Calculated properties

When Mo(CH₂CHCHCH₂)₂* → Mo(CH₂CHCHCH₂)(CH₂CHCCH₂)* + H* on Mo(110) is calculated with harmonic transition-state theory on rev-vdW-DF2 (remark: this method missed its lab check on barriers; the barrier may be far too high, as the path may not begin at the reactant's lowest pose), the log10 of the forward rate constant in s⁻¹ (200 °C) is 3.6, the log10 of the forward rate constant in s⁻¹ (300 °C) is 5.3, the log10 of the forward rate constant in s⁻¹ (400 °C) is 6.5 and the log10 of the backward rate constant in s⁻¹ (300 °C, per site at unit coverages) is 2.0. We ran harmonic transition-state theory on rev-vdW-DF2 on the reaction RuHCl(CO)3* → RuCl(CO)3* + H* on Ru(0001) (remark: this method missed its lab check on barriers; a ligand is bound by another atom than usual) and found that its log10 of the forward rate constant in s⁻¹ (200 °C) is 11.2, its log10 of the forward rate constant in s⁻¹ (300 °C) is 11.7 and its log10 of the forward rate constant in s⁻¹ (400 °C) is 12.1.